Computed values

Task: estimate the HSE06 hybrid DFT result for a Ti–vacancy defect pair ($\mathrm{Ti_{Si}}$–$\mathrm{V_{Si}}$) in 4H-CSi (hexagonal and quasi-cubic Si sites, net spin 2 μB at charge 0 and 3 μB at charge -1, metastable configuration at charge 0) (remark: the same atoms are lower as another defect; may be a broken-symmetry spin state; the spin is unsure; the pair isn't bound at some charges).
Answer: generalized coordinate change ΔQ, charge states 0/-1 0.62 amu^½ Å and largest shift in atomic position between the relaxed 0 and -1 charge states 0.05 Å

Q: What does r2SCAN meta-GGA give for a Ba–Ta defect pair ($\mathrm{Ba_{Hf}}$–$\mathrm{Ta_{Hf}}$) in monoclinic HfO$_{2}$ (total spin moment of 1 μB in the +2 charge state and 0 μB in the +1 charge state) (remark: one charge would lose its carrier to a band)?
A: The generalized coordinate change ΔQ, charge states +2/+1 is 3.08 amu^½ Å and the largest shift in atomic position between the relaxed +2 and +1 charge states is 0.17 Å.

Task: estimate the HSE06 hybrid DFT result for a Sn–N defect pair ($\mathrm{Sn_{Si}}$–$\mathrm{N_{i}}$) in diamond cubic Si (space group Fd-3m) (total spin moment of 1 μB in the 0 charge state and 0 μB in the -1 charge state, with a metastable structure in the 0 charge state).
Answer: generalized coordinate change ΔQ, charge states 0/-1 2.50 amu^½ Å and largest shift in atomic position between the relaxed 0 and -1 charge states 0.32 Å